Simulation summary

Compound; Symmetry; Case; Functional; Remark; Result
α-quartz SiO2; P3221, No. 154; F on the O site adjacent to F on the O site, most stable geometry for each charge state; DFT-r2SCAN; "the pair may not be bound; its two charges lie on unlike sites or axes; not checked against measurements"; "charge-state transition level (2-/0) referenced to the VBM 6.21 eV; pressure coefficient of the energy separation from the VBM up to the (0/-2) level -31 meV/GPa; pressure coefficient of EC − ε(0/-2) 124 meV/GPa"
atomic Br adlayer on Mo(321); -; supercell area of 1.11 nm²; rev-vdW-DF2; a forced packing, past saturation; mean formation energy per adsorbate at 12.6 per nm², against Br2(g) -1.61 eV
elementary step TiCl3* + * → TiCl2* + Cl* on C54-TiSi2(111) with Si termination; -; -; RPBE//rev-vdW-DF2; this method puts whole depositions too far uphill; surface reaction energy ΔE, each adsorbate in its own cell 0.17 eV
surface reaction Ru(CH3C(CH)C(CH2)CH3)(CO)3* = Ru(CO)3* + CH3C(CH)C(CH2)CH3* at Ru(10-11); -; -; optB88-vdW//rev-vdW-DF2; the same calculation in rev-vdW-DF2 missed its lab check; forward activation barrier from the adsorbed reactant 0.30 eV
reaction Al(CH3CH(CH2)CH3)3* → Al(CH3CH(CH2)CH3)2* + CH3CH(CH2)CH3* on Al-terminated γ-TiAl(110); -; -; rev-vdW-DF2; -; "transition-state Al–C bond length for the bond being broken 2.56 Å; ν_imag of the transition state (magnitude, slab frozen) 46 cm⁻¹; net Bader charge of the adsorbate at the transition state -0.81 e; ΔE_ZPE‡ for the forward reaction -0.04 eV"
O-site vacancy in amorphous quaternary In–Ga–Zn–O, In:Ga:Zn = 3:1:1; -; structure 3, 168 atoms per cell, EF = EC, μ = ½E(O2); DD-PBE0; "a learned potential made the glass; not checked against measurements; the highest saddle's energy is only estimated"; ΔEf(min) + ΔEm(long-range) for charge state +2 3.91 eV
layered hexagonal Al0.75Sc0.25N doped with 8.33 cat% B, held flat; -; epitaxially strained to the (0001) plane of the wurtzite phase at -1% biaxial strain, single Al32Sc12B4N48 SQS; DFT-PBEsol; not checked against measurements; ΔE relative to the wurtzite film 214.2 meV per formula unit
CHCH2CHC* → CCH2CHC* + H* on Ir(211); -; -; harmonic transition-state theory on rev-vdW-DF2; this method missed its lab check on barriers; "base-10 logarithm of the forward reaction rate constant in s⁻¹ at 200 °C 11.3; base-10 logarithm of the forward reaction rate constant in s⁻¹ at 300 °C 11.6; base-10 logarithm of the forward reaction rate constant in s⁻¹ at 400 °C 11.9; log10 of the reverse rate coefficient in s⁻¹ per surface site at 300 °C, for unit coverages of the reacting species 5.1"
4H-SiC; P63mc, No. 186; interstitial Ni atom, 4H polytype, charge +2, spin 1, about C3v symmetry, nucleus: Si with 4 C at 1.79 to 1.98 Å and 1 Ni at 2.15 Å, 2.15 Å from the atom with the most spin, mean of 3 alike; PBEsol on HSE06 geometries; the isotropic part lacks core polarization; "²⁹Si isotropic hyperfine coupling constant 1.88 MHz; b(²⁹Si) (A∥ = a + 2b) 0.98 MHz"
F on O's site in amorphous In-Ga-Zn oxide (In:Ga:Zn = 10:1:1); -; at an O site originally bonded to Ga at 1.86 Å, Ga at 1.87 Å, Zn at 1.97 Å, Fermi level at the conduction band minimum, against ½F2 and ½O2; DFT-r2SCAN; "a learned potential made the glass; not checked against measurements; one site in one model"; E^f (q = +1) -1.50 eV
Cu; Fm-3m; Mn on Cu's site at the top of the slip by 1/6[11-2] on (111); PBEsol on r2SCAN geometries; not checked against measurements; segregation energy at the site closest to the fault plane (negative = bound) -0.011 eV
beta-Ga2O3; C2/m, No. 12; N on the O site adjacent to N on the O site, most stable geometry for each charge state; DFT-r2SCAN; not checked against measurements; "minimum principal component of the elastic dipole tensor for q = 0 (positive = expansive) -8.2 eV; intermediate principal elastic dipole component, charge 0 (sign convention: positive = expansive) 6.3 eV; largest eigenvalue of the defect force-dipole tensor at charge 0 (positive when the defect expands the lattice) 8.0 eV"
wurtzite GaN; -; interstitial Pd atom; DD-RSH-CAM; "a lower state may be missing; a further charge may be stable; this method missed its lab check"; lowest stable net charge 0.00 e
Al-doped HfO2/SiO2 gate stack on Si(001); -; "Si atom (bonded to 3 Si at 2.35 to 2.39 Å; 0.0 Å from the defect's centre; 0.3 Å into the Si from the Si/SiO2 interface at the channel's upper face) at a Si dangling bond (backed by three Si) (charge -1; 0.3 Å into the Si from the Si/SiO2 interface at the channel's upper face) in a stack"; HSE06 ΔSCF; "atoms' shifts narrowly missed their lab check; one small model of the interface; the frozen core made Si's shifts 12% too large in test molecules"; silicon 2p core-electron binding energy relative to its average inside the Si with the defect absent -1.54 eV
H3O⁺-assisted cleavage of the Si–N bond by HF in water for the Si(CH2SiH3)(OH)2-NHSiH3 cluster model of SiCN; -; reactants plus 3 explicit H2O, preformed etchant complex conc. 1 M, associative mechanism; B3LYP-D4/C-PCM; "this method missed its lab check; ωB97M-V's Si-N barriers are far below those from measured etch rates"; ΔG(lower → upper point) at T = 25 °C using the barrier-determining pair from ωB97M-V 27.3 kJ mol⁻¹
amorphous In-Ga-O with In:Ga = 1:2; -; "O atom (bonded to 3 Ga; 3.20 Å from the defect) at interstitial H (charge +1; as a hydroxyl; nearest metals Ga at 2.4 Å, Ga at 2.5 Å, In at 2.6 Å, In at 2.9 Å and In at 3.1 Å)"; DFT-r2SCAN; "not checked against measurements; a learned potential made the glass; without the cell's charged background, about 0.2 eV higher per unit of positive charge; with the core hole its sign may differ"; "initial-state ΔBE(O 1s) vs. the O mean in the defect-free film 0.57 eV; initial-state O 1s core-level binding energy shift relative to the same atom in the defect-free structure 0.10 eV"